According to r²SCAN+rVV10, the band of the Si-O stretch of OH bonded to Si (the higher in wavenumber of 2 such; 2 modes per cell) at the reacting site after the step O-H* + Hf(NEtMe)4 → O-Hf(NEtMe)3* + HNEtMe on a-SiO2 terminated by OH at an areal density of 4.1 nm⁻² (simulation cell of 1.5 nm²) (remark: one small patch, and a learned potential made the glass; the product may have lower forms) has a ⟨d⟩ of the stretching bonds of 1.608 angstrom, a Cartesian interatomic force constant along the bond of 28.5 eV/Å² and an assigned motion's contribution to the vibrational band of 69 %.